Calculated properties

1. SrC2 (C2/m): MS2 electron band mass 0.53 m0
2. Fe2Ru9Pd (P4/mmm): PBEsol net magnetic moment μ 0.1 Bohr magnetons per atom
3. copper(I) dicyanamide (Pnma), at 12 GPa: r2SCAN electron band mass 0.67 m0
4. ReFeRhGe (F-43m): HSE06 (remark: doubtful; without LO-TO splitting) highest-frequency Γ mode without LO–TO splitting 200 cm-1
5. Nb5Mo (P4/mmm), +1.8% shear strain between [001] and [110]: PBEsol density of electronic states g(E) within roughly 0.2 eV on either side of the Fermi level 1.153 states/eV per atom, energy relative to the unstrained structure 0.615 meV per atom, τ 0.647 GPa
6. BiAs7O12 (P1): r²SCAN+D3(BJ) (remark: doubtful) orientationally averaged effective hole mass (harmonic average) 2.789 m0
7. Ta11Cr (Cmmm), at 12 GPa: MACE-MPA-0 (machine-learned potential) V/N 17 Å3/atom
8. HfSn4Se10 (P-3m1), -1.5% biaxial strain in the (0001) plane: r²SCAN+D3(BJ) lattice parameter a 3.751 Å, c-axis length 31.48 Å, crystallographic density Dx 6.247 g cm⁻³, mean distance to the closest neighbouring atom 2.686 Å, distance from tin to the closest atom in its first coordination shell 2.692 Å, maximum first-shell Sn–neighbour separation r_max 2.692 Å
9. Cd3P2O8 (P-1), on the lattice of Cu3P2O8: r2SCAN mean distance to the closest neighbouring atom 1.646 Å, average distance from the Cd site to its 4 nearest neighbors 2.200 Å
10. ZnCN2 (P63/mmc): PBEsol lattice parameter a 3.225 Å, c-axis length 9.346 Å, crystallographic density Dx 4.157 g cm⁻³, mean distance to the closest neighbouring atom 1.466 Å
11. V5Ge3 (P6_3/mcm), -2% uniaxial strain along [1-100]: PBEsol density of electronic states g(E) within roughly 0.4 eV on either side of the Fermi level 0.948 states/eV per atom, spin polarisation near the Fermi level 2.19 %, largest local spin magnetic moment μ_spin 0.387 Bohr magnetons, energy relative to the unstrained structure 2.430 meV per atom, σ_uniaxial (tensile > 0) -3.764 GPa
12. tetragonal TiRh: HSE12s ⟨vF⟩ 5.470 10⁵ m/s
13. TiMnRhGe (F-43m): LDA V/N 13 Å3/atom
14. Co2Ni3Si10 (Immm): MACE-MPA-0 (machine-learned potential) enthalpy of formation -0.4 eV/atom
15. MnPd4CuGa2 (P4/mmm), at 6 GPa: PBEsol V/N 13 Å3/atom
16. silicon ditelluride (P6_3/mmc): PET-OMat-S (machine-learned potential) (remark: doubtful: it includes the strain energy of another functional's geometry) ΔE vs. 1T structure 208.3 meV per atom
17. HfZr2SnTe8 (P2/m): r²SCAN+D3(BJ) bulk modulus B 27 GPa
18. 4Hb-tantalum(IV) sulfide, +1.5% biaxial strain in the (0001) plane, other dimensions held: HSE06+D3(BJ) density of electronic states g(E) within roughly 0.4 eV on either side of the Fermi level 0.433 states/eV per atom
19. Hf2TeSe (P-6m2): AM05 density of electronic states g(E) within roughly 0.2 eV on either side of the Fermi level 0.300 states/eV per atom, ⟨vF⟩ 4.423 10⁵ m/s
20. ZnBi2 (P-3m1), +1.8% shear strain between [1-100] and [0001]: HSE06 (remark: doubtful: the cells may differ in a second way, such as a distortion that only some of them made, so their differences needn't come from the stated change) density of electronic states g(E) within roughly 0.2 eV on either side of the Fermi level 0.308 states/eV per atom
21. Fe4Ag3Pt2 (Imm2): PET-OMat-S (machine-learned potential) V/N 15 Å3/atom
22. Sr2Al2Te5 (P-3m1), on the lattice of Ca2Al2Te5: rev-vdW-DF2 (remark: doubtful: the gap is so narrow that the bands may be inverted) orientationally averaged effective hole mass (harmonic average) 0.439 m0
23. Ti2Br5F (Amm2): HSE06+D3 calculated VBM–CBM gap 1.6 eV
24. CsTiI3 (P6_3/mmc): MACE-MPA-0 (machine-learned potential) lowest optical-branch frequency at the BZ center (negative for an imaginary mode) -72.41 cm-1